DFT results

Calculations on AlIrHfCa (No. 216) with BEEF-vdW yield a K0 of 121 GPa. Calculations on Ba3Zn3AsP2H3 (R3) with GGA-PBEsol yield a K0 of 56 GPa. With HSE06+D3(BJ), we obtain for NbV3O10 (Pm) a K0 of 100 GPa. Calculations on MoCaAsO6 (No. 149) with PET-OMat-S (machine-learned potential) yield a K0 of 103 GPa.